Calculated properties

Sr3Ge2P4 (P21/c), at 300 kelvin by r²SCAN+rVV10 → lattice thermal conductivity 4.5 W/(m K), isotopically pure lattice thermal conductivity 4.6 W/(m K), lattice thermal conductivity in 100 nm grains 2.6 W/(m K), lattice thermal diffusivity 3.0 mm²/s, isochoric heat capacity 1.52 MJ/(m³ K), heat capacity weighted anharmonic linewidth percent of frequency 1.1
α-bismuth orthoarsenate, at 300 kelvin by DFT-r2SCAN → lattice thermal conductivity 1.3 W/(m K), isotopically pure lattice thermal conductivity 1.3 W/(m K), lattice thermal conductivity in 100 nm grains 1.2 W/(m K), lattice thermal diffusivity 0.58 mm²/s, isochoric heat capacity 2.34 MJ/(m³ K), heat capacity weighted anharmonic linewidth percent of frequency 4.5